Simulation summary

r²SCAN run on V_O near the Al2O3/Si(001) interface, 0.2 Å into the amorphous Al2O3 from interface 1, the upper (001) face of Si against Al2O3, total charge +1, reaction: H in the O vacancy → the vacancy + H on a nearby anion (remark: one path at one site in one model; more than one step, with one saddle converged; not checked against measurements) finished: forward barrier height = 1.85 eV, reverse energy barrier = 1.69 eV
GGA-PBEsol run on tetragonal-phase Hf0.5Zr0.5O2 with space group P42/nmc, epitaxially strained to the (001) plane of the polar phase at -3% biaxial strain, in its own lowest-energy orientation, single Hf16Zr16O64 SQS (remark: not checked against measurements) finished: pseudocubic short-axis length = 4.883 Å, middle pseudocubic lattice parameter = 5.085 Å, longest pseudocubic lattice parameter = 5.218 Å
DD-r²SCAN run on monoclinic hafnium dioxide (P21/c), Hf-site vacancy (V_Hf), total spin moment of 0 μB in the -2 charge state and 1 μB in the -3 charge state, with a metastable structure in the -2 charge state (remark: one charge is never the lowest (negative U); a lower electronic state was found; one vibration describes it poorly; such barriers missed their lab check, and real ones can be far lower) finished: electron capture barrier Eb (classical, CCD, initial charge state q = -2) = 0.00 eV, Marcus electron-capture barrier, q = -2 = 0.08 eV
rev-vdW-DF2 run on F2/Ti(0001), clean surface, coverage 0.84 per nm², reacted: split into 2 × F (on Ti), 1 F-F bond opened (remark: the same calculation in r2SCAN+rVV10 missed its lab check; the program warned about an electronic state) finished: ΔE_ads, reactive, from the gas phase (exothermic < 0) = -11.11 eV
r²SCAN+rVV10 run on centrosymmetric orthorhombic HfO2 (space group Pbcn) with 6.25% of the cations replaced by Sn and 3.12% of the O sites left vacant without charge compensation, relaxed lattice parameters and positions (zero stress), one Hf30Sn2O62 SQS, no configurational averaging finished: Sn effective coordination number = 4.3, average length of bonds to Sn = 2.203 Å, Hf effective coordination number = 5.7, average length of bonds to Hf = 2.074 Å, O effective coordination number = 2.9, average length of bonds to O = 2.078 Å
RPBE run on a single Rh adatom at an A step (with a square microfacet), with Ge in every second site of its edge, of Rh(111) (remark: the same calculation in r2SCAN+rVV10 missed its lab check on metal adatoms; the adatom is metastable, as it's lower once it enters or rearranges the surface; the added element's arrangement is assumed) finished: ΔE_ads at the bottom of the step, from the free atom (negative for exothermic adsorption) = -4.648 eV
ωB97M-V//ωB97X-D3(BJ) run on gaseous Zr(SH), name: (sulfanyl)zirconium (remark: not checked against measurements; a ground state's spin is unsure; spin-contaminated; the neutral has a lower form) finished: adiabatic electron affinity including structural rearrangement of the anion = 2.67 eV
HSE06 + Boltzmann transport with a constant mean free path run on B2 HfRu (Pm-3m), r2SCAN structure (remark: the same calculation in r2SCAN missed its lab check) finished: ordinary Hall effect (OHE) coefficient at 295 K (weak field, negative for electrons) = 5.11 ×10⁻¹⁰ m³/C
harmonic transition-state theory on RPBE//rev-vdW-DF2 run on the reaction MoO(HCl)N* → MoON* + HCl* on Mo/N-terminated β-Mo2N(001) finished: log10 of the forward rate constant in s⁻¹ at 200 °C = 8.8, log10 of the forward rate constant in s⁻¹ at 300 °C = 9.6, log10 of the forward rate constant in s⁻¹ at 400 °C = 10.1, log10 kb (s⁻¹ per site, unit coverages) at 300 °C = 10.5
RPBE on rescaled r²SCAN geometries run on NiSi2 (Fm-3m), free-standing 1.66 nm diameter [100] nanowire, 90 atoms per repeat, as Ni30Si60 (remark: not checked against measurements) finished: per-atom excess energy E_exc vs. bulk (0 K) = 0.222 eV/atom, excess energy per unit nominal surface area at 0 K = 1.10 J m⁻²
transition-state theory with Eckart tunneling on ωB97M-V//ωB97X-D3(BJ) run on the gas-phase reaction Hf(N(CH3)2)3Cp + Si(NH2)4 → Hf(NHSi(NH2)3)(N(CH3)2)3 + CpH, second reactant: a molecular model of an amino group; surface modeled: silicon nitride (remark: not checked against measurements; another of the model's groups binds in the highest saddle, which may lie too low) finished: log10 k_HPL at 100 °C (k in cm³/molecule/s) = -26.1, log10 k_HPL at 200 °C (k in cm³/molecule/s) = -24.2, log10 k_HPL at 300 °C (k in cm³/molecule/s) = -22.8, log10 k_HPL at 400 °C (k in cm³/molecule/s) = -21.9
rev-vdW-DF2//r²SCAN+rVV10 run on Au(111) with its terrace covered by 5.2 Cl per nm², etch step *AuCl + *Cl → AuCl2(g) (the Au is an adatom, and takes Cl from the terrace), cell area 1.16 nm² (remark: not checked against measurements; its electronic state is in doubt; the open-shell product is less sure) finished: reaction energy to the separated products = 1.74 eV, desorption energy of the gaseous reaction product = 2.50 eV
LAK on r²SCAN geometries run on amorphous In-Ga-Zn-O (In:Ga:Zn = 2:2:1), Zn atom (bonded to 4 O; 2.46 Å from the defect) at interstitial H (charge -1; as a hydroxyl; nearest metals Ga at 2.4 Å, In at 2.4 Å, Zn at 2.5 Å, Zn at 2.7 Å and In at 3.1 Å) (remark: such values missed their lab check; a learned potential made the glass; metals trap two of the electrons, and in HSE06 such forms are almost never as stable as charge +1; includes a lasting rearrangement of the glass) finished: electric quadrupole interaction constant C_Q(⁶⁷Zn) = -15.3 MHz
a collision-limit estimate on ωB97M-V//PBE0-D3(BJ) run on gas-phase reaction SrH2 → SrH + H (remark: not checked against measurements) finished: upper bound on log10(k∞/s⁻¹) at 200 °C = -11.8, upper bound on log10(k∞/s⁻¹) at 300 °C = -7.1, upper bound on log10(k∞/s⁻¹) at 400 °C = -3.7
PBEsol ΔSCF on r²SCAN+rVV10 geometries run on α-cristobalite SiO2 (101) with silanol number αOH = 4.9 nm⁻² (single silanols), C atom (in C7H12HfNO2; bonded to 3 H and N; one of 2 alike) of the adsorbed product of the step O-Hf(C5H5)(NMe2)2* + H2O2 → O-Hf(C5H5)(NMe2)(OOH)* + HNMe2 (earlier: HfCp(NMe2)3 binds at O-H and loses NMe2 as HNMe2), 0.61 nm⁻² coverage (remark: not checked against measurements; the product may have lower forms) finished: C 1s core-level shift relative to C bonded to 3 H and one N in gas-phase CpHf(NMe2)3 = -0.01 eV
HSE run on rutile magnesium difluoride (P42/mnm), F-site N (N_F) finished: shortest N–F bond length, q = +3 = 1.33 Å, off-center displacement of N (charge state +3) = 1.64 Å, shortest N–F bond length, q = +2 = 1.46 Å, off-center displacement of N (charge state +2) = 1.58 Å, shortest N–F bond length, q = +1 = 1.49 Å, off-center displacement of N (charge state +1) = 0.72 Å
BEEF-vdW on rescaled rev-vdW-DF2 geometries run on O/Pd(100), most favorable site, 1.6 O atoms nm⁻² (remark: the same calculation in rev-vdW-DF2 missed its lab check on pure metals) finished: O adsorption energy E_ads referenced to gas-phase H2O minus H2 (negative values are exothermic) = 1.27 eV
harmonic transition-state theory on rev-vdW-DF2 run on CCHCHCCCH2CH2CO(a) → CCH2CH2CO(a) + CCHCHC(a) on the ruthenium (0001) surface (remark: this method missed its lab check on barriers) finished: log10 of the forward rate constant in s⁻¹ at 200 °C = 7.1, log10 of the forward rate constant in s⁻¹ at 300 °C = 8.1, log10 of the forward rate constant in s⁻¹ at 400 °C = 8.8, log10 kb (s⁻¹ per site, unit coverages) at 300 °C = 2.0
LAK on r²SCAN geometries run on non-crystalline In-Ga oxide of metal composition In:Ga = 1:5, In atom (bonded to 6 O; 2.57 Å from the defect) at interstitial H (charge +1; as a hydroxyl; nearest metals In at 2.4 Å, Ga at 2.5 Å, In at 2.6 Å, Ga at 3.0 Å and Ga at 3.4 Å) (remark: such values missed their lab check, which had only other elements; a learned potential made the glass) finished: ¹¹⁵In C_Q = 158 MHz
vdW-DF2 run on atomic Cl adsorbed on TiN(111), with a full layer of NH in the places of the next N, adsorbate density 1.08 nm^-2 (remark: not checked against measurements; an idealized termination) finished: E_ads (negative for stable adsorption) = -2.63 eV, adsorption energy relative to ½ Cl2 = -1.49 eV
r²SCAN+rVV10 on rescaled PBEsol geometries run on copper (Cu) (Fm-3m), step running along the [001] direction on the (110) facet, no reconstruction, monolayer-high, from the (210) vicinal surface with 3.8 Å wide terraces (remark: such dipoles came out smaller than the few measured ones) finished: step-induced dipole moment μ per edge repeat (μ > 0 lowers the work function) = 0.037 D
RPBE run on S segregant at the Al-terminated Ir(111)/α-Al2O3(0001) coincidence interface, Γ = 1/0.77 atoms/nm², 3:1 interface supercell, twisted by 30°, Al2O3 lattice strained -1.1% and -1.1% (remark: not checked against measurements; an idealized interface, with no sites tried inside the Al2O3; the cell's two interfaces act on each other across the thin layer) finished: solute segregation energy to the lowest-energy site from a substitutional site in bulk Ir (negative if bound) = -1.42 eV
r²SCAN run on regular Ga-O bond near the interface of amorphous SiO2 on β-Ga2O3(-201), 0.0 Å into the β-Ga2O3 from interface 1, total charge 0, reaction: Ga-O + H2 → Ga-H + H-O (remark: one path at one site in one model; the bonds that change differ from those named; not checked against measurements) finished: initial-state energy, EIS, with the lone neutral site and H2 in the gas phase as the energy zero = 0.66 eV, relative energy of the transition state (zero: separated neutral site and H2 gas molecule) = 0.71 eV, energy of the final state with respect to the neutral site plus free H2 = -0.28 eV
RPA@PBEsol//r²SCAN+rVV10 run on HBr/fluorinated α-Al2O3(0001) (15.3 bridging F nm⁻²), not dissociated, surface concentration 0.73E14 cm-2 (remark: not checked against measurements) finished: E_ads (negative for stable adsorption) = -0.10 eV